B3LYP-D4/C-PCM with no outer waters run on [Pt(C₃H₄N₂)(OH)(H₂O)₂]+ in water, square planar, singlet, ligand bound by 1 ring N, protonated at ring N; ligand, in any protonation state: pyrazole finished: length of the bond between Pt and the ring N of the ligand = 1.988 Å, r(Pt-OH) = 1.987 Å, distance from Pt to the nearest coordinated water oxygen = 2.087 Å, longest Pt–water bond distance = 2.108 Å
B3LYP-D4/C-PCM with no outer waters run on aqueous [Pt(C₃H₄N₂)(H₂O)₃]²⁺ ion, square planar, singlet, ligand bound by 1 ring N, protonated at ring N; ligand, in any protonation state: imidazole finished: length of the bond between Pt and the ring N of the ligand = 1.989 Å, distance from Pt to the nearest coordinated water oxygen = 2.045 Å, longest Pt–water bond distance = 2.084 Å